At the r2SCAN+rVV10 level, rhombohedral Pt2Te3 (space group R-3m) (T/K = 600) (remark: metallic, and in good metals electrons carry most of the heat; by r2SCAN, their part is 27 W/(m K) at 300 K; the lattice part leaves out scattering by electrons, so may be too high) shows a κ_L of 4.8 W/(m K), a monoisotopic lattice thermal conductivity of 4.9 W/(m K), a lattice thermal conductivity of a polycrystal with 100 nm grains of 3.7 W/(m K), a lattice thermal diffusivity of 2.8 mm²/s, a C_V per unit volume of 1.71 MJ/(m³ K) and an anharmonic phonon line width in % of frequency (heat-capacity-weighted average) of 1.3.

According to DFT (r2SCAN), herderite (CaBe(PO4)F) (T/K = 600) has a lattice thermal conductivity κ_L in the a direction of 1.7 W/(m K), a κ_L along b of 2.7 W/(m K) and a c-axis lattice thermal conductivity of 2.8 W/(m K).